Calculated properties

## TaRu2Al in I-4m2
r2SCAN-L results
DOS near E$_{F}$ (about ±0.2 eV): 0.559 states/eV per atom
mean carrier speed at the Fermi energy: 4.028 10⁵ m/s

## As1 Bi3 Ga3 In1 in #160
HSE12 results
DOS near E$_{F}$ (about ±0.2 eV): 0.058 states/eV per atom

## Ag1 Pt1 W2 in #38
vdW-DF3-opt2 results
DOS near E$_{F}$ (about ±0.2 eV): 0.837 states/eV per atom

## FeB-type HfSi
r2SCAN+SOC results
DOS near E$_{F}$ (about ±0.2 eV): 0.186 states/eV per atom
ΔE relative to Cmcm: -4.08 meV per atom

## Pt3 Se5 Te1 in #156
r²SCAN results
DOS near E$_{F}$ (about ±0.2 eV): 0.259 states/eV per atom

## TaMo5 in C2/m
SOGGA11 results
DOS near E$_{F}$ (about ±0.2 eV): 0.527 states/eV per atom

## Cu3 Hf2 Rh1 in #99, at 4 GPa
r²SCAN results
DOS near E$_{F}$ (about ±0.2 eV): 0.454 states/eV per atom

## Ca2Pd4SiGeSb2 in Amm2
vdW-DF-cx results
DOS near E$_{F}$ (about ±0.2 eV): 0.446 states/eV per atom

## Nb$_{2}$CSb MAX phase
PBEsol results
DOS near E$_{F}$ (about ±0.2 eV): 0.569 states/eV per atom

## C2 Nb4 P1 S1 in #187
r2SCAN+SOC results
DOS near E$_{F}$ (about ±0.2 eV): 0.387 states/eV per atom

## Co1 Ni1 Ru1 W1 in #47, +3% biaxial strain in the (001) plane
rev-vdW-DF2 results
DOS near E$_{F}$ (about ±0.2 eV): 0.867 states/eV per atom
mean carrier speed at the Fermi energy: 2.529 10⁵ m/s
spin polarization near the Fermi level: -29.06 %
largest single-site spin moment (m$_{max}$): 0.526 μ_B

## PdZn in P213
r2SCAN+rVV10 results
DOS near E$_{F}$ (about ±0.2 eV): 0.379 states/eV per atom